Simulation summary

ordered Ba2As0.5P0.5 (space group P4/mmm); r2SCAN+rVV10; As magnetic moment: 0.01 μ_B
Li2ZnNpF8 (space group Cmmm); r2SCAN meta-GGA; Np magnetic moment: 2.52 μ_B
Ca3Pu2TiN6 (space group Cm); r2SCAN meta-GGA; Pu magnetic moment: 3.64 μ_B; Ti magnetic moment: 0.10 μ_B
KFeIO6 (space group P312); r2SCAN meta-GGA; Fe magnetic moment: 1.67 μ_B